{"compound": "Ba3BiSnO4", "space_group": "P4/nmm", "system": "without spin polarization", "method": "r2SCAN", "formation energy [eV per atom]": -2.22}
{"compound": "Fe2Zn2C", "space_group": "P-3m1", "method": "r2SCAN", "formation energy [eV per atom]": 0.11}
{"compound": "Ba2NiPdO5", "space_group": "C2/m", "method": "r²SCAN+U", "formation energy [eV per atom]": -1.88}
{"compound": "MoSi3", "space_group": "Pmma", "method": "r2SCAN", "formation energy [eV per atom]": -0.23}
{"compound": "AlSbO3", "space_group": "P4/nmm", "method": "r²SCAN+rVV10", "atomic volume [A^3/atom]": 12.0}
{"compound": "FeTaO4", "space_group": "I41md", "method": "r²SCAN+U", "average voltage vs. Li down to 1.5 V [V]": 2.24, "capacity for lithium uptake on discharge to 1.5 V [mAh/g]": 267, "relative volume change upon reaction with lithium down to 1.5 V [%]": 29, "share of the capacity that could be charge-compensated by complete reduction of iron [%]": 100}
{"compound": "Co3TiS5", "space_group": "P-3m1", "method": "r²SCAN+rVV10", "formation energy [eV per atom]": -0.82}
{"compound": "Fe4Pt5", "space_group": "I4/mmm", "method": "r2SCAN", "remark": "the magnetic order is undecided", "magnetization M [μB per atom]": 1.66}
{"compound": "Mn4AlSnGe", "space_group": "Cm", "method": "r2SCAN", "atomic volume [A^3/atom]": 15.9}
{"compound": "BiInTeSe", "space_group": "R-3m", "method": "r²SCAN+rVV10", "calculated E_gap [eV]": 0.00}
{"compound": "RbK2LiGe2Si2", "space_group": "Pmmn", "method": "r2SCAN", "magnetization M [μB per atom]": 0.00}
{"compound": "Al2SeF4", "space_group": "C2/m", "method": "r²SCAN+rVV10", "atomic volume [A^3/atom]": 14.9}
{"compound": "ScAlTiO5", "space_group": "Pnma", "method": "r2SCAN", "magnetization M [μB per atom]": 0.00}
{"compound": "CuFeRh2O5", "space_group": "Cmc21", "method": "r²SCAN+U+rVV10", "shear modulus G [GPa]": 55, "Young modulus [GPa]": 148}
{"compound": "Ta3N2", "space_group": "P63/mcm", "method": "r2SCAN", "density [g/cm^3]": 15.38, "energy relative to competing phases [meV/atom]": 239, "E_coh per atom [eV per atom]": 7.61, "DOS at E_F [per eV per atom]": 0.71}
{"compound": "ScAl3O6", "space_group": "P21/c", "method": "r2SCAN", "formation energy [eV per atom]": -3.39}
{"compound": "InNb3O6", "space_group": "Pnma", "method": "r2SCAN", "density [g/cm^3]": 6.86, "energy relative to competing phases [meV/atom]": 42, "E_coh per atom [eV per atom]": 6.35}
{"compound": "NiHfO3", "space_group": "R3c", "method": "r²SCAN+U", "magnetization M [μB per atom]": 0.00}
{"compound": "Sn3As8", "space_group": "I213", "method": "r2SCAN", "atomic volume [A^3/atom]": 32.2}
{"compound": "Tl6IrO12", "space_group": "R-3", "method": "r2SCAN", "incompressibility [GPa]": 136}
{"compound": "Al2O2(CO3)", "space_group": "P-1", "method": "r²SCAN+rVV10", "magnetization M [μB per atom]": 0.00}
{"compound": "CaY2HfSe6", "space_group": "Imma", "method": "r2SCAN", "density [g/cm^3]": 5.11, "E_coh per atom [eV per atom]": 5.19}
{"compound": "PtSi2P4", "space_group": "P3", "method": "r²SCAN+rVV10", "formation energy [eV per atom]": -0.38}
{"compound": "V2O5", "space_group": "Cmcm", "method": "r²SCAN+rVV10", "incompressibility [GPa]": 96, "experimental value": "V2O5 (Pmmn): bulk modulus 50 GPa"}
{"compound": "Ag2Cu3O6", "space_group": "P-1", "system": "double counting: following, bands: r2scan, kelvin: 600", "method": "r²SCAN+DMFT at 600 K", "magnetic-ion contribution to the states at the poorer edge of the DMFT gap (0 if there is no gap or a wide band sets it) [%]": 0.00}
{"compound": "Mn4Pd", "space_group": "I4/m", "method": "r2SCAN", "shear modulus G [GPa]": 55, "Young modulus [GPa]": 138}
{"compound": "Sr2TiTaO6", "space_group": "P21/c", "method": "r²SCAN+U", "atomic volume [A^3/atom]": 12.7}
{"compound": "Cu2HfO5", "space_group": "C2/m", "method": "r2SCAN", "density [g/cm^3]": 5.54, "energy relative to competing phases [meV/atom]": 224, "E_coh per atom [eV per atom]": 5.14}
{"compound": "alpha-Mg3Bi2", "space_group": "P-3m1", "method": "r²SCAN+rVV10", "remark": "without spin-orbit coupling", "calculated E_gap [eV]": 0.26, "experimental value": "Mg3Bi2 (amorphous): optical gap 0.42 eV (film, annealed at 200 K, 40.4 at.% Bi, optical absorption)"}
{"compound": "Mn3O4", "space_group": "I41/amd", "method": "r²SCAN+U", "stabilization energy of the most stable spin configuration found, collinear or not, relative to the trial's own configuration [meV per magnetic atom]": 0.0, "stabilisation energy of non-collinear magnetic order at fixed crystal structure [meV per magnetic atom]": 0.0, "E(lowest collinear) − E(noncollinear) [meV per magnetic atom]": 0.0, "E(lowest coplanar or collinear) − E(noncoplanar) [meV per magnetic atom]": 0.0, "stabilisation of the most favourable collinear or non-collinear magnetic structure with respect to FM [meV per magnetic atom]": 44, "net magnetization μ₀M with unconstrained spin directions [T]": 0.00}
{"compound": "Co3Ga", "space_group": "P4/mmm", "method": "r²SCAN with spin-orbit coupling in second variation", "orbital magnetic moment of the most magnetic atom (r2SCAN) [μB]": 0.065}
{"compound": "ScCoPdIn", "space_group": "P4/nmm", "method": "r2SCAN", "remark": "the magnetic order is undecided", "max. atomic moment [μB]": 1.51, "μ_0M_s [T]": 0.00, "spin polarization ratio at the Fermi energy (absolute value) [%]": 0.00, "energetic preference for ferromagnetism over the lowest-lying alternative ordering [meV per magnetic atom]": -3}